Formula  System  Theory  Remark  Result
m-HfO2(-111) + 1.5 HF nm⁻² (added to the bare surface)  recoil ejection of F from the surface, kick along the outward normal to the F atom, which has 1 F-Hf bond to the surface and lies 0.07 Å below the highest atom, 1.31 nm² cell at 0 K, one trajectory after a recoil of 8.014 eV  r2SCAN molecular dynamics  -  local moment μ_F (within atomic spheres, t = 6.14 fs) 0.00 Bohr magnetons; local moment μ_F (within atomic spheres, t = 12.94 fs) 0.00 Bohr magnetons; local moment μ_F (within atomic spheres, t = 19.26 fs) 0.00 Bohr magnetons; local moment μ_F (within atomic spheres, t = 27.61 fs) 0.00 Bohr magnetons; local moment μ_F (within atomic spheres, t = 36.56 fs) 0.00 Bohr magnetons; local moment μ_F (within atomic spheres, t = 45.56 fs) 0.00 Bohr magnetons
bare TiN(100) modified by 3:1 F-for-N replacement (2.8/nm²)  recoil ejection of F from the surface, kick along the outward normal to the F atom, which has 4 F-Ti bonds to the surface and lies 2.13 Å below the highest atom, 0.71 nm² cell at 0 K, one trajectory after a recoil of 7.93 eV  r2SCAN molecular dynamics  the fragment may still share charge with the slab where its flight was stopped  local moment μ_F (within atomic spheres, t = 54.36 fs) 0.00 Bohr magnetons; local moment μ_F (within atomic spheres, t = 65.52 fs) 0.34 Bohr magnetons
rearranged form of fluorinated β-Ga2O3(010), with terminal F and bridging F  recoil ejection of F from the surface, kick 25° from the outward normal at a random open azimuth to the F atom, which has 1 F-Ga bond to the surface and is outermost, 1.37 nm² cell at 0 K, one trajectory after a recoil of 6.078 eV  r2SCAN molecular dynamics  -  local moment μ_F (within atomic spheres, t = 8.54 fs) 0.00 Bohr magnetons; local moment μ_F (within atomic spheres, t = 17.94 fs) 0.00 Bohr magnetons; local moment μ_F (within atomic spheres, t = 35.38 fs) 0.60 Bohr magnetons; local moment μ_F (within atomic spheres, t = 58.34 fs) 0.73 Bohr magnetons